Task: estimate the AM05 result for Ge4 Ni3 Pt3 (Cm) (at p = 10 GPa).
Answer: density of electronic states g(E) within roughly 0.2 eV on either side of the Fermi level 0.402 states/eV per atom

Task: estimate the DFT (LDA) result for Heusler MnCo2Si (Fm-3m) ((111) plane strained biaxially by +1%) (remark: doubtful: the average over energy may be far from the value at the Fermi level itself, and can even change the other way).
Answer: density of electronic states g(E) within roughly 0.2 eV on either side of the Fermi level 0.358 states/eV per atom, average Fermi velocity 4.503 10⁵ m/s and spin polarisation near the Fermi level 63.94 %

Q: What does PBEsol+SOC give for Cr5 Fe3 (Cmmm)?
A: The density of electronic states g(E) within roughly 0.2 eV on either side of the Fermi level is 1.060 states/eV per atom, the largest on-site spin moment is 1.912 μ_B and the max. abs. orbital moment on a single atom is 0.043 μ_B.

Task: estimate the DFT-r2SCAN result for P1 Sb3 Ti1 (Pm) ([010] axis strained uniaxially by +2%).
Answer: density of electronic states g(E) within roughly 0.2 eV on either side of the Fermi level 0.624 states/eV per atom and uniaxial stress (+ tensile, − compressive) 0.964 GPa

Q: What does DFT-PBEsol give for Cu3 Mn1 Ni1 Pd4 (Fmm2) (at p = 2 GPa)?
A: The density of electronic states g(E) within roughly 0.2 eV on either side of the Fermi level is 0.644 states/eV per atom, the spin polarisation near the Fermi level is -4.67 % and the largest on-site spin moment is 3.543 μ_B.

Q: What does DFT (LDA) give for SnV2S5Te (P3m1)?
A: The density of electronic states g(E) within roughly 0.2 eV on either side of the Fermi level is 0.793 states/eV per atom, the spin polarisation near the Fermi level is -12.39 % and the largest on-site spin moment is 0.259 μ_B.

Q: What does DFT-HSE06 give for Nb1 Sb1 Ti2 (Ama2) ((001) plane strained biaxially by -2.25%)?
A: The density of electronic states g(E) within roughly 0.2 eV on either side of the Fermi level is 0.768 states/eV per atom.

Q: What does OFR2 give for Mn6 Pd1 Ru1 (Pm-3) (lattice parameters set to V6RuPd values) (remark: doubtful)?
A: The density of electronic states g(E) within roughly 0.2 eV on either side of the Fermi level is 1.646 states/eV per atom, the spin polarisation near the Fermi level is 30.02 % and the largest on-site spin moment is 2.589 μ_B.